DFT results

formula & space group & case & method & result & experimental value \\
\hline
tetragonal Mo$_2$GeB$_2$ & I$\bar{4}$m2, no. 119 & - & r2SCAN & density ρ 8.45 g/cm^3; energy relative to the most stable decomposition products 193 meV atom⁻¹; cohesive energy (E$_{coh}$) 5.73 eV/atom; total density of states (TDOS) at E$_F$ 0.40 per eV per atom & - \\
monoclinic Ti$_{22}$N$_{29}$ & C2/m, no. 12 & - & r2SCAN & density ρ 4.50 g/cm^3; energy relative to the most stable decomposition products 58 meV atom⁻¹; cohesive energy (E$_{coh}$) 6.40 eV/atom; total density of states (TDOS) at E$_F$ 0.09 per eV per atom & - \\
Cs2Cu3Se4 & Fmmm & - & r2SCAN & density ρ 4.88 g/cm^3; energy relative to the most stable decomposition products 104 meV atom⁻¹; cohesive energy (E$_{coh}$) 3.16 eV/atom & - \\
orthorhombic Li$_2$V$_2$Mo$_3$S$_{10}$ & Cmcm, no. 63 & - & r2SCAN & density ρ 4.10 g/cm^3; energy relative to the most stable decomposition products 13 meV atom⁻¹; cohesive energy (E$_{coh}$) 4.61 eV/atom & - \\
CsCl-type PdBe & - & - & r2SCAN & density ρ 8.62 g/cm^3; energy relative to the most stable decomposition products -42 meV atom⁻¹; cohesive energy (E$_{coh}$) 4.53 eV/atom; total density of states (TDOS) at E$_F$ 0.46 per eV per atom & density = 8.54 g/cm³ (X-ray density) \\
tetragonal NaLi$_2$Sc$_4$W$_3$Mo$_2$Co$_2$ & P4/mmm, no. 123 & - & r2SCAN & density ρ 6.77 g/cm^3; energy relative to the most stable decomposition products 48 meV atom⁻¹; cohesive energy (E$_{coh}$) 4.68 eV/atom; total density of states (TDOS) at E$_F$ 0.51 per eV per atom & - \\
monoclinic Al$_3$F$_{11}$ & C2/c, no. 15 & - & r2SCAN & density ρ 3.17 g/cm^3; energy relative to the most stable decomposition products 11 meV atom⁻¹; cohesive energy (E$_{coh}$) 4.76 eV/atom & - \\
Hf3Ni3Pt9In & P-6m2 & - & r2SCAN & density ρ 17.46 g/cm^3; energy relative to the most stable decomposition products 55 meV atom⁻¹; cohesive energy (E$_{coh}$) 6.26 eV/atom; total density of states (TDOS) at E$_F$ 0.33 per eV per atom & - \\
NaGeS2 & P-1 & - & r2SCAN & density ρ 2.69 g/cm^3; energy relative to the most stable decomposition products 2 meV atom⁻¹; cohesive energy (E$_{coh}$) 3.55 eV/atom & - \\
MgIn3As3Te & R3m & - & r2SCAN+rVV10 & density ρ 5.10 g/cm^3; energy relative to the most stable decomposition products 64 meV atom⁻¹; cohesive energy (E$_{coh}$) 3.14 eV/atom & - \\
Ba2La2Bi3 & R-3m & - & r2SCAN+rVV10 & density ρ 6.31 g/cm^3; energy relative to the most stable decomposition products 125 meV atom⁻¹; cohesive energy (E$_{coh}$) 4.03 eV/atom & - \\
AcHfN2 & R-3m & - & r2SCAN & density ρ 11.83 g/cm^3; energy relative to the most stable decomposition products 52 meV atom⁻¹; cohesive energy (E$_{coh}$) 6.42 eV/atom; total density of states (TDOS) at E$_F$ 0.26 per eV per atom & - \\
rhombohedral Ca$_4$P$_2$I & R$\bar{3}$m, no. 166 & - & r2SCAN+rVV10 & density ρ 2.60 g/cm^3; energy relative to the most stable decomposition products 64 meV atom⁻¹; cohesive energy (E$_{coh}$) 3.85 eV/atom; total density of states (TDOS) at E$_F$ 0.18 per eV per atom & - \\
Os2IrP6 & Pnnm & - & r2SCAN & density ρ 9.36 g/cm^3; energy relative to the most stable decomposition products 71 meV atom⁻¹; cohesive energy (E$_{coh}$) 5.46 eV/atom; total density of states (TDOS) at E$_F$ 0.30 per eV per atom & - \\
cubic Zr$_3$TiO & Pm$\bar{3}$m, no. 221 & - & r2SCAN & density ρ 6.25 g/cm^3; energy relative to the most stable decomposition products 77 meV atom⁻¹; cohesive energy (E$_{coh}$) 6.08 eV/atom; total density of states (TDOS) at E$_F$ 0.80 per eV per atom & - \\
chalcopyrite CuGaS$_2$ & I$\bar{4}$2d, no. 122 & - & r2SCAN & density ρ 4.41 g/cm^3; energy relative to the most stable decomposition products -68 meV atom⁻¹; cohesive energy (E$_{coh}$) 3.87 eV/atom & density = 4.29 g/cm³ (chalcopyrite) \\
monoclinic CaTcSiO$_5$ & C2/c, no. 15 & - & r2SCAN & density ρ 4.31 g/cm^3; energy relative to the most stable decomposition products 1 meV atom⁻¹; cohesive energy (E$_{coh}$) 6.07 eV/atom & - \\
triclinic MgMo$_9$Zn$_7$Al$_{18}$Ge & P1, no. 1 & - & r2SCAN & density ρ 5.96 g/cm^3; energy relative to the most stable decomposition products 35 meV atom⁻¹; cohesive energy (E$_{coh}$) 3.92 eV/atom; total density of states (TDOS) at E$_F$ 0.16 per eV per atom & - \\
2H-SnS2 & P-3m1 & - & vdW-DF-cx & density ρ 4.45 g/cm^3; energy relative to the most stable decomposition products -48 meV atom⁻¹ & density = 4.5 g/cm³ (288 to 298 K) \\
trigonal Ge$_3$Se$_5$ & P$\bar{3}$m1, no. 164 & - & r2SCAN & density ρ 5.44 g/cm^3; energy relative to the most stable decomposition products 130 meV atom⁻¹; cohesive energy (E$_{coh}$) 3.20 eV/atom; total density of states (TDOS) at E$_F$ 0.32 per eV per atom & - \\
CsCuMgTe2 & I-4m2 & - & r2SCAN & density ρ 4.97 g/cm^3; energy relative to the most stable decomposition products 13 meV atom⁻¹; cohesive energy (E$_{coh}$) 3.07 eV/atom & - \\
triclinic SrCu$_{11}$Cd$_6$AlGe$_5$Te$_{24}$ & P1, no. 1 & - & r2SCAN & density ρ 5.74 g/cm^3; energy relative to the most stable decomposition products 70 meV atom⁻¹; cohesive energy (E$_{coh}$) 2.95 eV/atom; total density of states (TDOS) at E$_F$ 0.02 per eV per atom & - \\
monoclinic BaNd$_2$Ir$_2$H$_{12}$Te & C2/m, no. 12 & - & r2SCAN & density ρ 6.88 g/cm^3; energy relative to the most stable decomposition products 10 meV atom⁻¹ & - \\
triclinic SrY$_4$Si$_3$O$_{13}$ & P1, no. 1 & - & r2SCAN & density ρ 4.63 g/cm^3; energy relative to the most stable decomposition products 13 meV atom⁻¹; cohesive energy (E$_{coh}$) 6.85 eV/atom & - \\
orthorhombic Na$_2$Ti$_2$O$_5$ & Ima2, no. 46 & - & r2SCAN & density ρ 3.41 g/cm^3; energy relative to the most stable decomposition products 38 meV atom⁻¹; cohesive energy (E$_{coh}$) 5.74 eV/atom & Na2Ti2O5 (orthorhombic): density = 3.42 g/cm³ \\
orthorhombic Ru$_2$NbO$_6$ & Pmmn, no. 59 & - & r2SCAN & density ρ 6.57 g/cm^3; energy relative to the most stable decomposition products 41 meV atom⁻¹; cohesive energy (E$_{coh}$) 5.79 eV/atom; total density of states (TDOS) at E$_F$ 0.27 per eV per atom & - \\
tetragonal GeMoO$_5$ & P4/n, no. 85 & - & r2SCAN & density ρ 4.73 g/cm^3; energy relative to the most stable decomposition products 56 meV atom⁻¹; cohesive energy (E$_{coh}$) 5.29 eV/atom & - \\
rock-salt YTe & Fm-3m & no spin & r2SCAN & density ρ 6.14 g/cm^3; cohesive energy (E$_{coh}$) 4.71 eV/atom; total density of states (TDOS) at E$_F$ 0.573 per eV per atom & - \\
Rh5Bi8 & P-1 & - & r2SCAN+rVV10 & density ρ 11.75 g/cm^3; cohesive energy (E$_{coh}$) 3.99 eV/atom; total density of states (TDOS) at E$_F$ 0.454 per eV per atom & - \\
RhTe & P-3m1 & - & PBEsol & density ρ 8.15 g/cm^3; energy relative to the most stable decomposition products 196 meV atom⁻¹; total density of states (TDOS) at E$_F$ 0.70 per eV per atom & - \\
monoclinic Ag$_2$ZnSiSe$_4$ & Pc, no. 7 & - & r2SCAN+rVV10 & density ρ 5.45 g/cm^3; energy relative to the most stable decomposition products 12 meV atom⁻¹; cohesive energy (E$_{coh}$) 3.40 eV/atom & - \\
Cd14GeTe16 & Pmm2 & - & r2SCAN+rVV10 & density ρ 5.75 g/cm^3; energy relative to the most stable decomposition products 24 meV atom⁻¹; cohesive energy (E$_{coh}$) 2.47 eV/atom & - \\